Within r2SCAN meta-GGA, a Cd-for-Au substitution (Cd_Au) (site 1 of 3) in Au4 In3 Mg1 Sr2 (C222) (1 in 12) is found to have a substitutional energy of 0.5 eV.
Within BEEF-vdW, a Ba-for-Fr substitution (Ba_Fr) in Fr2 Pd3 Te4 (Fmmm) (1 in 8) (remark: doubtful: it includes the strain energy of another functional's geometry) is found to have a substitutional energy of -0.3 eV.
An Ag-for-Pt substitution (Ag_Pt) in L1₁-ordered PtCu (1 in 16) was studied in DFT (PBEsol), where its substitutional energy equals 0.7 eV.
Within SCAN+rVV10, a Ti-for-Nb substitution (Ti_Nb) in C3 Nb1 Ta2 W1 (R3m) (1 in 4) (remark: doubtful: it includes the strain energy of another functional's geometry) is found to have a substitutional energy of -0.9 eV.
Hg substituting for Na in Na2SnF6 (P-31m) (1 in 6) was studied in r2SCAN meta-GGA (remark: doubtful), where its substitutional energy equals 5.2 eV.
A Li-for-Sc substitution (Li_Sc) in rock-salt ScSe (1 in 16) was studied in HSE06 hybrid DFT, where its substitutional energy equals -0.6 eV.
Ni substituting for Cu in AgCu4Bi (F-43m) (1 in 16) was studied in MACE-MPA-0 (machine-learned potential), where its substitutional energy equals 0.1 eV.
Within HSE06+D3(BJ), a Cd-for-Mg substitution (Cd_Mg) in Mg1 Te1 (R-3m) (1 in 14) is found to have a substitutional energy of 1.0 eV.
A Cl-for-S substitution (Cl_S) (site 1 of 4) in Mo1 S2 Se2 Sn1 (P1) (1 in 12) was studied in rVV10, where its substitutional energy equals -1.2 eV.
An I-for-Te substitution (I_Te) (site 1 of 3) in Hg6 Se1 Te5 (P2) (1 in 10) was studied in DFT (PBEsol), where its substitutional energy equals -0.1 eV.
Within HSE06 hybrid DFT, a Lu-for-Mo substitution (Lu_Mo) in D019 MoIr3 (1 in 6) is found to have a substitutional energy of -1.2 eV.
Within SevenNet-l3i5 (machine-learned potential), O substituting for N in Ti3ZnN (P63/mmc) (1 in 6) is found to have a substitutional energy of -1.6 eV.
Within DFT-LDA, a Sb-for-Se substitution (Sb_Se) (site 1 of 5) in Hf1 S1 Se1 (P1) (1 in 10) (remark: doubtful: it includes the strain energy of another functional's geometry) is found to have a substitutional energy of 2.4 eV.
A P-for-O substitution (P_O) (next to 1 Te) in Bi6 O12 Te1 (R-3) (1 in 24) was studied in r²SCAN+D3(BJ)-ATM, where its substitutional energy equals 4.8 eV.
Within r2SCAN meta-GGA, a Nb-for-Ta substitution (Nb_Ta) in Hf3 Mn4 Ta1 (P4/mmm) (1 in 4) is found to have a substitutional energy of 0.2 eV.
Within rVV10, a Sc-for-Mo substitution (Sc_Mo) (site 2 of 2) in Mo3 Se8 Ta1 (Imm2) (1 in 6) is found to have a substitutional energy of -0.3 eV.
A Rh-for-Ta substitution (Rh_Ta) in ferroelectric LiTaO3 (1 in 8) was studied in revTPSS (remark: doubtful: it includes the strain energy of another functional's geometry), where its substitutional energy equals 9.1 eV.
A vanadium-for-Ir substitution in Cr1 Ir3 (Pm-3m) (1 in 24) was studied in MACE-MPA-0 (machine-learned potential), where its substitutional energy equals -0.2 eV.
Within PBEsol+D3(BJ), a Pb-for-Al substitution (Pb_Al) (site 3 of 4) in Al4 As1 Ga2 P5 (Cm) (1 in 12) (remark: doubtful: it includes the strain energy of another functional's geometry) is found to have a substitutional energy of 2.4 eV.
As substituting for Se in Nb2Pt3S8Se2 (P-3m1) (1 in 6) was studied in optB88-vdW (remark: doubtful: it includes the strain energy of another functional's geometry), where its substitutional energy equals 0.6 eV.
In substituting for Pd in TiPd2 (I4/mmm) (1 in 18) was studied in DFT (PBEsol), where its substitutional energy equals -0.2 eV.
Within optPBE-vdW, a Co-for-Mo substitution (Co_Mo) in Mo1 Ni3 (P6_3/mmc) (1 in 6) (remark: doubtful: it includes the strain energy of another functional's geometry) is found to have a substitutional energy of 0.0 eV.
A Co-for-Pt substitution (Co_Pt) in Ag1 F4 Pt1 (Fmmm) (1 in 4) was studied in HSE06 hybrid DFT (remark: doubtful: it relaxed to a cell whose proportions differ from the given one's by over 8%), where its substitutional energy equals -5.2 eV.
A Ge-for-Ga substitution (Ge_Ga) in Ga2 Mo1 Ti2 (P4/mbm) (1 in 12) was studied in TM (remark: doubtful: it includes the strain energy of another functional's geometry), where its substitutional energy equals -0.9 eV.